Simulation summary

In$_2$GaP$_3$ (space group #156), -1.5% biaxial strain parallel to (0001); GW (G₀W₀@PBE); theoretical energy gap: 1.20 eV
Hf$_2$PtSe$_3$Te$_3$ (space group #8), uniaxial strain ∥ [010]: -2%; r2SCAN+D3(BJ); frequency of the lowest Γ-point optical mode (negative values denote imaginary frequencies): 40.19 1/cm
Pb$_5$Se$_3$Te$_2$ (space group #71), at a pressure of 1 GPa; r²SCAN; a: 4.438 Å; lattice parameter b: 6.297 Å; c-axis lattice parameter: 22.18 Å; mass density: 8.186 g/cm3; average nearest-neighbor distance: 3.097 Å; minimum first-shell distance around Se: 3.052 Å
HgMg$_2$SSe$_2$ (space group #156); GGA-PBEsol; theoretical minimum vertical band gap: 0.569 eV